At the PBEsol ΔSCF on r2SCAN+rVV10 geometries level, a C atom (in C5H14InO; bonded to H, O and 2 C) of reacted InMe2(OiPr) (turned into C5H14InO (with H from the slab, on O)) on α-cristobalite SiO2(101) with 4.9 single silanols per nm² (coverage 0.61 per nm²) (remark: not checked against measurements; other products may be lower) shows a core-level C 1s binding-energy shift (relative to C bonded to H, O and 2 C in gaseous InMe2(OiPr)) of 1.29 eV.